Simulation summary

When a C-for-Si substitution adjacent to the Li interstitial in α-quartz SiO2 [P3_221, #154] (charge +1, C2 symmetry, local vibrational mode: the highest of 3, in a phonon gap) is calculated with PBEsol at r²SCAN's lattice (remark: its lab check passed, but had no case like this), the harmonic wavenumber is 974 cm-1.